At the SevenNet-l3i5 (machine-learned potential) level, trigonal Sr₆IrO (#162) shows a cell volume per atom of 39 Å³ per atom.